Al3As2Sb (space group Imm2) was studied in PET-OMat-S (machine-learned potential), where its shear modulus (VRH average) equals 35.60 GPa, its isotropic Young's modulus in the Voigt–Reuss–Hill (VRH) scheme equals 89.24 GPa, its Poisson's ratio νH in the Hill approximation equals 0.253, its hardness (Vickers, empirical estimate) equals 5.376 GPa, its polycrystalline P-wave velocity equals 5.318 km/s and its S-wave velocity of the polycrystalline material equals 3.057 km/s.

Li3AsSe3S (space group Cm) was studied in rSCAN (remark: doubtful: it includes the strain energy of another functional's geometry), where its formation energy per atom equals -0.9 eV/atom.